DFT results

According to PET-MAD-S 1.6 (machine-learned potential), tetragonal CsNaLi2Se2 (P4mm, #99) has a Hill shear modulus of 10.96 GPa, a polycrystalline Young's modulus (Hill) of 27.94 GPa, a second-order elastic constant C11 of 44.28 GPa, a second-order elastic constant C12 of 4.41 GPa, a second-order elastic constant C13 of 13.93 GPa and a second-order elastic constant C33 of 33.03 GPa.
At the HSE03 level, monoclinic SrCa2Zr3N6 (C2/m, #12) (remark: doubtful) shows an electron effective mass of 0.30 m₀.
At the DFT (r2SCAN) level, IrPt (P4/mmm) shows a volume per atom of 14.7 Å³/atom.
At the optB88-vdW level, SnPtS2Te2 (P2/m) (-2.4% uniaxial strain along [100]) shows a calculated VBM–CBM gap of 0.00 eV.